First-principles data

crystal; symmetry; system; method; remark; result
MgGa12; Im-3; (001) surface, 3.9 Å film; DFT (PBEsol); doubtful; DOS near EF (about ±0.2 eV) 0.454 states/eV per atom
GaTi2Ge3; Amm2, orthorhombic; -; DFT-LDA; -; DOS near EF (about ±0.2 eV) 0.334 states/eV per atom
Al2ZnBa2; Immm, orthorhombic; (010) facet, 13.7 Å thick film; DFT-LDA; -; DOS near EF (about ±0.2 eV) 0.841 states/eV per atom
Al4InCo5; P4/mmm, tetragonal; (110) facet, 6.0 Å thick film; HSE06 hybrid DFT; -; DOS near EF (about ±0.2 eV) 0.352 states/eV per atom
NbW2Mo; F-43m; (110) surface, 11.2 Å film; WC; doubtful; DOS near EF (about ±0.2 eV) 0.676 states/eV per atom
SnZnCoRh; F-43m, cubic; (110) facet, 6.4 Å thick film; HSE06 hybrid DFT; -; "DOS near EF (about ±0.2 eV) 0.282 states/eV per atom; maximum site-projected spin moment 1.915 μB"
Pt3Ti; -; (100)-oriented slab, with a thickness of about 8 Å; r2SCAN meta-GGA; -; DOS near EF (about ±0.2 eV) 0.790 states/eV per atom
Zn2Ni3W; P4/mmm, tetragonal; (101) facet, 7.7 Å thick film; r2SCAN meta-GGA; -; DOS near EF (about ±0.2 eV) 0.586 states/eV per atom
Rh3Cu; R-3m; -; DFT (PBEsol); -; "DOS near EF (about ±0.2 eV) 1.123 states/eV per atom; average vF 4.363 10⁵ m/s"
Zn5Cu4Ba2; C2/m, monoclinic; (001) facet, 12.4 Å thick film; GAM; -; DOS near EF (about ±0.2 eV) 0.482 states/eV per atom
Zr2InAl; I4/mmm; (100) surface, 4.3 Å film; DFT (PBEsol); -; DOS near EF (about ±0.2 eV) 1.907 states/eV per atom
SnAuCu; I4/mmm, tetragonal; (100) facet, 6.1 Å thick film; DFT-LDA; doubtful; DOS near EF (about ±0.2 eV) 0.357 states/eV per atom
Ta3NbC; C2/m; (110) surface, 6.3 Å film; r2SCAN meta-GGA; -; DOS near EF (about ±0.2 eV) 0.780 states/eV per atom
CuPd3; P63/mmc, hexagonal; (0001) facet, 8.9 Å thick film; r2SCAN meta-GGA; -; DOS near EF (about ±0.2 eV) 1.150 states/eV per atom
MoZr2B6; P6/mmm, hexagonal; (10-10) facet, 4.6 Å thick film; DFT (PBEsol); -; DOS near EF (about ±0.2 eV) 0.493 states/eV per atom
GeSeTe; C2/m; sheet, 1 layer; HSE06+D3(BJ); -; DOS near EF (about ±0.2 eV) 0.346 states/eV per atom